Computed values

Formula	Symmetry	Case	Functional	Remark	Result
ScAgP2Se6	-	Te_Se defect in a sheet, 1 in 18	TM	-	electron affinity 4.0 eV
BaMg2Bi2(101) surface	I4/mmm	17.6 Å film	HISS	-	calculated smallest direct gap 1.245 eV
TiSn2PtSe8	P1	neutral Ti_Sn defect (site 1 of 2), 24-atom cell	GAM	-	density of states within about 0.4 eV of the Fermi level 0.335 states/eV per atom
MgSn7O8	Amm2	2D sheet, 1 layer	HSE06+D3(BJ)	-	calculated band gap 3.5 eV
LiCaUF8	I-4	neutral He_i defect, 33-atom cell, from the pure elements	N12	doubtful: it includes the strain energy of another functional's geometry	defect formation energy 0.4 eV
BaSrPt2Ga2	P-3m1	-	OFR2	doubtful: it includes the strain energy of another functional's geometry	energy of formation -0.8 eV per atom
IrNiCu2Al4	Cmm2	neutral Cu-on-Al antisite (site 2 of 3), 32-atom cell	LDA	-	density of states within about 0.4 eV of the Fermi level 0.237 states/eV per atom
In3S4	I41/amd	Au substituting for In (4-fold site), 1 in 12	rev-vdW-DF2	-	density of states within about 0.4 eV of the Fermi level 0.220 states/eV per atom
Y6In2NO	Fm-3m	-	vdW-DF	-	density of states within about 0.4 eV of the Fermi level 0.474 states/eV per atom
KLiS	P63/mmc	Bi_S defect, 1 in 8	r2SCAN+D4	-	net spin moment of the cell 1 μB; largest spin moment on one atom 0.332 μB
LiTaCoAl	F-43m	-	HISS	-	calculated smallest direct gap 2.096 eV; hole mass (harmonic mean over directions) 0.427 m_e
FeIr3	Pm-3m	Mo_Fe defect, 25% Mo	r2SCAN	-	density of states within about 0.4 eV of the Fermi level 0.721 states/eV per atom; spin polarisation near the Fermi level 16.01 %; net spin moment of the cell 12.11 μB; largest spin moment on one atom 3.345 μB